With r2SCAN meta-GGA, we obtain for the (310) facet of Ga3Pt5 in Cmmm a surface energy per unit area of 1.4 J/m2.

Calculations on the (111) facet of Ni3MgCa4H12 in Im-3m (without spin polarization) with r2SCAN meta-GGA yield a surface energy per unit area of 0.6 J/m2.

Calculations on the (113) surface of CrHfSbO6 in Pnc2 with r2SCAN+U (remark: may be polar) yield a surface energy per unit area of 1.6 J/m2.

Calculations on the (10-1) surface of LuS2 in C2/m with r2SCAN+rVV10 yield a surface energy per unit area of 0.5 J/m2.

Calculations on the (010) facet of BPH4 in Pmn21 (differently terminated) with r2SCAN+rVV10 yield a surface energy per unit area of 0.1 J/m2.

Calculations on the (310) facet of ordered Ga0.25Al0.75As in P-43m with r2SCAN meta-GGA yield a surface energy per unit area of 1.1 J/m2.

With r2SCAN meta-GGA, we obtain for the (110) facet of Co2Y2C3 in P-4m2 a surface energy per unit area of 1.2 J/m2.

Calculations on the (001) facet of Al4Os8Ge3Si6 in C2/c with r2SCAN meta-GGA (remark: may be polar) yield a surface energy per unit area of 1.9 J/m2.

With r2SCAN meta-GGA, we obtain for the (011) facet of CdBaTe2 in P21/c a surface energy per unit area of 0.3 J/m2.

With r2SCAN+rVV10, we obtain for the (0001) facet of ScSb3Te6 in R-3m a surface energy per unit area of 0.1 J/m2.

Calculations on the (011) surface of Y2B5 in P21/c with r2SCAN meta-GGA yield a surface energy per unit area of 2.0 J/m2.

Calculations on the (0001) facet of Ba2SbI in R-3m with r2SCAN+rVV10 (remark: may be polar) yield a surface energy per unit area of 0.7 J/m2.